Calculations on the (100) surface of Ba5SSe4 (space group Immm) (9.2 Å film) with LAK yield an electron affinity χ of 1.78 eV.